We ran DFT-r2SCAN on a Ga atom (neighbours O at 1.85, 1.85 and 1.86 Å; H at 1.63 Å; nearest metal Zn at 3.17 Å; 1.63 Å from the defect) at an O vacancy holding one H (charge +1; as H on metal; the missing O was bonded to 2 Ga and 1 Zn; nearest metals Ga at 1.8 Å, Zn at 2.0 Å, Ga at 2.8 Å, Zn at 3.2 Å and In at 3.3 Å) in amorphous InGaZnO4 (remark: not checked against measurements; a learned potential made the glass; without the cell's charged background, about 0.2 eV higher per unit of positive charge; with the core hole its sign may differ) and found that its Ga 1s binding energy shift in the initial-state approximation, relative to the Ga mean in the pristine film is 0.55 eV and its initial-state contribution to the Ga 1s binding energy shift, referenced to the same atom with no defect present is 0.24 eV.